DFT results

compound, case, theory, remark, result
the reaction Ir(EtCp)(cod)* + O* → Ir(cyclo[C(CHCH3)CHCHCHCH])(cod)* + OH* on Ir(111), "cod: 1,5-cyclooctadiene", harmonic transition-state theory on optB88-vdW//rev-vdW-DF2, "the same calculation in rev-vdW-DF2 missed its lab check on barriers; an adsorbate's ring lies on the surface, and has nearly left its metal", "log10 of the reverse rate constant in s⁻¹ at 300 °C, per site at unit coverages -16.7"
the reaction CH2C(CH2)NC* → CH2CCH2* + CN* on Ni/Si-terminated NiSi(111), -, harmonic transition-state theory on optB88-vdW//rev-vdW-DF2, the same calculation in rev-vdW-DF2 missed its lab check on barriers, "log10 of the reverse rate constant in s⁻¹ at 300 °C, per site at unit coverages 2.8"
SiH3Cl* dissociation into SiH2Cl* and H* on the Si-terminated (112) surface of tetragonal WSi2 with 12.9 preadsorbed O atoms per nm², supercell area of 1.24 nm², harmonic transition-state theory on optB88-vdW//rev-vdW-DF2, the same calculation in rev-vdW-DF2 missed its lab check on clean surfaces' barriers; the surface itself rearranges; may include a further rebuilding of the surface, "log10 of the reverse rate constant in s⁻¹ at 300 °C, per site at unit coverages 0.7; common logarithm of the reaction probability per surface collision from the gas phase at 300 °C, layer blocking not included -9.7"
*RuCl2(CO)3 → *RuCl(CO)3 + *Cl over Ru(0001), -, harmonic transition-state theory on r2SCAN+rVV10//rev-vdW-DF2, the same calculation in rev-vdW-DF2 missed its lab check on barriers; a ligand is bound by another atom than usual; it probably has a faster way to split; further bonds break past the saddle, "log10 of the reverse rate constant in s⁻¹ at 300 °C, per site at unit coverages 4.5"